Simulation summary

With HSE06 ΔSCF on r2SCAN+rVV10 geometries, we obtain for a surface Zr atom (bonded to 6 O, and to N of the adsorbate; 1.5 Å below the adsorbate-free surface's top heavy atom) beside intact adsorbed SiMe3(NMe2) on hydroxylated monoclinic ZrO2(-111), with 4.5 bridging OH per nm² (coverage 0.75 per nm²) (remark: its lab check passed, but had no case like this; its calibration, in a metal, may not carry over; a bond of the surface opens; less sure for a transition metal in a compound) a Zr 3d5/2 binding energy (referenced to the vacuum level of the adsorbate-free surface, calibrated to one measured line) of 186.04 eV.